{"formula": "NaNiCu3As2", "sg": "R3m", "xc": "r2SCAN", "RMS Fermi velocity v_F,rms [10⁵ m/s]": 4.95, "ratio of the second-smallest to the smallest plasma frequency": 3.2}
{"formula": "orthorhombic Zr3Tc2Ge3", "sg": "Cmcm, No. 63", "xc": "r2SCAN", "RMS Fermi velocity v_F,rms [10⁵ m/s]": 2.28}
{"formula": "triclinic Ba3Sr2Ge3", "sg": "P1, No. 1", "xc": "r2SCAN", "RMS Fermi velocity v_F,rms [10⁵ m/s]": 2.93}
{"formula": "tetragonal Nb5Ga3", "sg": "I4/mcm, No. 140", "xc": "r2SCAN", "RMS Fermi velocity v_F,rms [10⁵ m/s]": 3.02}
{"formula": "La2RuCuI", "sg": "R3m", "xc": "r2SCAN", "RMS Fermi velocity v_F,rms [10⁵ m/s]": 2.46, "ratio of the second-smallest to the smallest plasma frequency": 1.2}
{"formula": "orthorhombic triiron nitride (Fe3N)", "sg": "C222_1, No. 20", "xc": "r2SCAN", "RMS Fermi velocity v_F,rms [10⁵ m/s]": 2.27, "squared plasma energy (ħω_p)² of the majority spin channel less that of the minority channel [eV²]": 0.0}
{"formula": "hexagonal InTi4N3", "sg": "P-6m2, No. 187", "xc": "r2SCAN", "RMS Fermi velocity v_F,rms [10⁵ m/s]": 2.61}
{"formula": "TaFe2", "sg": "I4/mmm", "xc": "r2SCAN", "RMS Fermi velocity v_F,rms [10⁵ m/s]": 5.29, "squared plasma energy (ħω_p)² of the majority spin channel less that of the minority channel [eV²]": 2.9}